Crystal  Space group  Functional  ΔE_f [eV per atom]
C₁₆H₁₄BrNO₂  P2₁  r²SCAN+rVV10  -0.1